Computed values

ωB97X-D3(BJ) gives the gas-phase ligand exchange MoI4 + SiH(CH3)3 → MoHI3 + SiI(CH3)3 a Mo-I distance (reacting bond in the first reactant) of 2.53 Å, a Mo-I Mayer bond order (reacting bond in the first reactant) of 1.28, a Hirshfeld charge on the Mo in the first reactant of 0.34 e, a Si-H distance (reacting bond in the second reactant) of 1.49 Å, a Si-H Mayer bond order (reacting bond in the second reactant) of 0.94 and a Hirshfeld charge on the Si in the second reactant of 0.36 e.

rev-vdW-DF2 predicts that solid Ti(C13H21)2H (C13H21 has SMILES Cc1c(C)c(C)[c-](C(C)(C)C)c1C) (molecular crystal, sp. gr. P-1, Z_prim = 4, one ordered configuration of the disordered crystal) has a mean Ti-C bond length of 2.363 Å, a shortest intermolecular C-H contact of 2.51 Å, a shortest intermolecular H-H contact of 2.08 Å and a shortest intermolecular C-C contact of 3.49 Å.

B2GP-PLYP-D3(BJ)//ωB97X-D3(BJ) predicts that the gas-phase DEA reaction TaCl4(NiPr2) + e⁻ → TaCl3(NiPr2) + Cl⁻ (remark: not checked against measurements) has a thermochemical threshold energy at 0 K of 0.28 eV.

DFT-PBEsol predicts that the band of the O-H stretch of hydrogen-bonded OH bonded to Ga (one mode per cell) at the reacting site after the step O-SnMe3* + H2O → O-SnMe2(OH)* + CH4 (earlier: SnMe4 binds at O-H and loses Me as CH4) on OH-terminated amorphous InGaZnO4 (6.9 OH nm⁻²) (lateral cell size 1.2 nm²) (remark: not checked against measurements; one small patch, and a learned potential made the glass; another conformer than in r2SCAN+rVV10; the product may have lower forms) has an infrared intensity (per cell, field normal to the surface) of 140 km/mol.

transition-state theory on HSE06-D3(BJ)//r2SCAN+rVV10 with a CCSD(T) cluster correction gives the etch step (*Si)SiF3 + H2O(g) → *SiH + SiF3(OH)(g) (H2O breaking the last Si-Si back bond; once the site has reacted with 2 F2) on F-Si(110) surface with each top Si atom singly terminated (periodic slab with a lateral area of 1.25 nm²) (remark: r2SCAN+rVV10 missed its lab check on barriers) a log10 of the rate of crossing the barrier in s⁻¹ (from the gas at 1 Torr, per free site, 25 °C) of -13.3, a log10 of the rate of crossing the barrier in s⁻¹ (from the gas at 1 Torr, per free site, 250 °C) of -7.2, a log10 of the rate of crossing the barrier in s⁻¹ (from the gas at 1 Torr, per free site, 600 °C) of -3.8, a log10 of the rate constant of crossing the barrier in s⁻¹ (from the adsorbed state, 25 °C) of -7.5 and a log10 of the rate constant of crossing the barrier in s⁻¹ (from the adsorbed state, 250 °C) of -0.4.

DFT-PBEsol predicts that the band of the rock of CH2 bonded to C and Ru (mixed with the wag of CH2 bonded to C and Ru; one mode per cell) at the reacting site after the step O-H* + Ru(EtCp)(dmpd) → O-Ru(dmpd)* + EtCpH (dmpd = 2,4-dimethylpentadienyl) on (101) surface of α-cristobalite SiO2 with 4.9 Q³ silanols/nm² (lateral cell size 1.6 nm²) (remark: not checked against measurements; the product may have lower forms) has an infrared intensity (per cell, field normal to the surface) of 11 km/mol.

LAK on r2SCAN geometries gives an O atom (bonded to 3 In; 3.09 Å from the defect) at an O vacancy with one H 2.8 Å away (charge -1; as H on metal; the missing O was bonded to 4 In; the metals nearest to the vacant site are In at 1.8 Å, In at 2.1 Å, In at 2.1 Å, In at 2.6 Å and In at 3.7 Å) in a-In2O3 (remark: such values missed their lab check; a learned potential made the glass; it may ionize in a larger cell; metals trap two of the electrons, and in HSE06 such forms are almost never as stable as charge +1) a quadrupole coupling C_Q of ¹⁷O of 3.59 MHz.

DFT-r2SCAN predicts that O_i in TiTaN2 (space group I4_1/amd) (lowest-energy configuration, first shell of O: 2 Ti + 2 Ta + 4 N) (remark: the real crystal is probably full of vacancies, unlike this ideal one) has a Bader charge of O of -1.20 e and a Bader volume of O of 7.5 Å³.

DFT-PBEsol predicts that Co (cobalt) (space group P6_3/mmc) (uniaxial tension along [0001] superimposed on a constant hydrostatic pressure of 8 GPa, other stress components relaxed, stress and strain relative to the hydrostatic state) has a lowest phonon frequency (over a small supercell's wavevectors without the translations, negative if imaginary, at 7.5% tensile strain) of 2.98 THz and a lowest phonon frequency (over a small supercell's wavevectors without the translations, negative if imaginary, at 10% tensile strain) of 1.66 THz.

DFT-r2SCAN predicts that an O vacancy close to the o-HfO2(100)/a-SiO2 heterointerface (1.9 Å into the amorphous SiO2 from interface 1, total charge 0, reaction: Si-Si + H2 → Si-H + H-Si) (remark: one path at one site in one model; may include a change elsewhere in the stack; the products have a lower arrangement; not checked against measurements) has an energy of the final state relative to the neutral site alone and H2 in the gas of 0.56 eV.

DFT-r2SCAN gives layered hexagonal AlN co-doped with 12.5 cat% In and 12.5 cat% La, held flat (cell and ions relaxed to zero stress, single Al36In6La6N48 SQS cell) (remark: not checked against measurements) a lattice constant a of 3.442 Å and a lattice constant c of 4.616 Å.

r2SCAN+rVV10//rev-vdW-DF2 gives the reaction TiBr4* + H* → TiBr3* + HBr* on Al-terminated γ-TiAl(110) precovered with 8.8 H per nm² (simulation cell of 1.37 nm² in the surface plane) (remark: the same calculation in rev-vdW-DF2 missed its lab check on clean surfaces' barriers; the energy of spin polarization is rev-vdW-DF2's; the layer rearranges into a higher form than its reference, and a lower one may exist; the path's real top is probably higher; only an estimate, as no saddle converged; the slab's lower magnetic state isn't used) an activation barrier from the separately adsorbed reactants of 2.81 eV.

DFT-HSE06 gives the Sb_Si–P_Ge pair in zinc-blende Si0.5Ge0.5 (space group F-43m) (an ordered alloy, charge +1, spin 1/2, about C3v symmetry, nucleus: Ge with 3 Si at 2.38 to 2.39 Å and 1 Sb at 2.61 Å, 4.43 Å from the atom with the most spin, mean of 3 alike) a net spin on the atom (in its Voronoi cell) of 0.043 electrons, a net s spin on the atom (in its PAW sphere) of 0.001 electrons, a net p spin on the atom (in its PAW sphere) of 0.015 electrons and a net d spin on the atom (in its PAW sphere) of 0.002 electrons.

rev-vdW-DF2 predicts that the saddle-point geometry for C migrating into the stepped Rh(211) surface (1.4 C atoms per nm², between the lowest-energy site up to 2.15 Å below the surface and the lowest-energy site 2.15–4.3 Å below it) has a largest displacement of a host atom of 0.32 Å and a strain energy of the host lattice of 1.42 eV.

PBEsol ΔSCF on r2SCAN+rVV10 geometries gives a C atom (bonded to 2 C and O) of intact adsorbed hexafluoroacetylacetone (enol) on TiN(111), with a full layer of NH in the places of the next N (coverage 1.08 per nm²) (remark: its lab check passed, but had no case like this; an idealized termination; a bond of the surface opens) a core-level C 1s binding energy (from the Fermi level, calibrated to one measured line) of 286.23 eV.

r2SCAN molecular dynamics gives one impact of a neutral 25 eV Xe atom on monolayer of WSe2 (incident along the normal, on a line that passes 0.51 Å from Se at the top and 1.48 Å from W 1.7 Å below the top, slab at 0 K) (remark: one trajectory, not a mean) a kinetic energy of the atoms that stay (at the run's end, after 563 fs) of 5.42 eV, a gain in potential energy (at the run's end, after 563 fs) of 13.75 eV and an energy carried off by the damping that stands for the surrounding solid (at the run's end, after 563 fs) of 3.69 eV.

optB88-vdW//rev-vdW-DF2 predicts that H2O adsorbate on Ru(10-15) with a preadsorbed Me-amd density of 2.4 nm⁻² (1.69 nm² cell, Me-amd: N,N'-dimethylacetamidinate) (remark: the same calculation in rev-vdW-DF2 missed its lab check on clean surfaces; the clean surface's cell may differ in width) has a change in adsorption energy from the clean surface (positive if weaker) of 0.18 eV.

r2SCAN+rVV10 gives the reaction Si-O + H2S → Si-SH + H-O of one molecule with one Si-O bond in OSG (SiCOH) with a Si-CH2-Si to Si-O-Si ratio of 1:3 (Si32C16O48H32 cell) (one representative site, d(Si–O) = 1.62 Å, ∠Si–O–Si = 136°, attacked Si bound to 4 O, leaving O to 2 Si) (remark: not checked against measurements; the glass is a bond-switching model) an energy of the molecule beside the bond before it reacts (relative to the free gas and the empty glass) of 0.37 eV.

r2SCAN+rVV10 predicts that polar orthorhombic (Pca21) HfO2 with Sc on 9.38% of the cation sites and V on 9.38% of the cation sites (stress-free, one quasi-random Hf26Sc3V3O64 cell) (remark: not checked against measurements) has a mean optical permittivity of 5.09.

RPBE//rev-vdW-DF2 gives the bond-breaking step NH3* → NH2* + H* on iodine-precovered molybdenum (321), 6.3 I nm⁻² (simulation cell of 1.11 nm² in the surface plane) (remark: the barrier may be too high, as the path starts above the reactants' lowest state; the layer rearranges into a higher form than its reference, and a lower one may exist; any barrier to entering the layer is left out) an energy of the transition state relative to the gas-phase reactant of 0.90 eV.

a mean-field microkinetic model on optB88-vdW//rev-vdW-DF2 (worse than guessing on published processes) predicts that thermal Pt ALD on a Pt(111) surface with CpPtMe3 as precursor and O3 as co-reactant (doses: 10 Pa for 2 s then 100 Pa for 10 s, with 5 s purges) (remark: this model missed its lab check; the precursor already loosens a ligand as it lands; the model has no sink for the precursor's carbon, so any that stays limits growth; saturation is unsure, as dense layers rebuild the surface) has a lowest temperature of the ALD window (scanned from 50 to 400 °C) of 125 °C.

rev-vdW-DF2 predicts that Mo(NH3)I3* → Mo(NH2)I3* + H* on the Mo/N-terminated β-Mo2N(001) surface (remark: this method missed its lab check; close to its periodic image, so may depend on the cell's size; only an estimate, as no saddle converged) has an activation barrier from the adsorbed reactant of 0.53 eV.

r2SCAN+rVV10//rev-vdW-DF2 predicts that adsorbed MoOCl2 on the Si-terminated (110) surface of Mo3Si at a preadsorbed Si coverage of 17.7 atoms nm⁻² (simulation cell of 1.35 nm² in the surface plane) (remark: the same calculation in rev-vdW-DF2 missed its lab check on clean surfaces; an adsorbed state may be short-lived; the search may have missed a lower arrangement of the layer) has a change in adsorption energy from the clean surface (positive if weaker) of 0.21 eV.

HSE06 on r2SCAN geometries predicts that a metal with a share of the trapped electrons at an O vacancy holding one H (charge -1; with two electrons trapped on metals) in amorphous In-Ga-Zn oxide (In:Ga:Zn = 1:4:1) (remark: such values missed their lab check; a learned potential made the glass; some sites may ionize in a larger cell; some sites include a lasting rearrangement of the glass; most sites are probably less stable than at charge +1) has a size of the quadrupole coupling C_Q of ⁶⁷Zn (mean over 4 sites where that is Zn) of 21.9 MHz, a size of the quadrupole coupling C_Q of ⁶⁷Zn (lowest of 4 sites where that is Zn) of 12.4 MHz, a size of the quadrupole coupling C_Q of ⁶⁷Zn (highest of 4 sites where that is Zn) of 37.0 MHz, a scatter (1σ) of the size of the quadrupole coupling C_Q of ⁶⁷Zn (over 4 sites where that is Zn) of 11.7 MHz, a size of the quadrupole coupling C_Q of ⁷¹Ga (mean over 31 sites where that is Ga) of 25.5 MHz and a size of the quadrupole coupling C_Q of ⁷¹Ga (lowest of 31 sites where that is Ga) of 8.3 MHz.